RuHfSr2O6 (#87); DFT (PBE); formation enthalpy: -2.61 eV/atom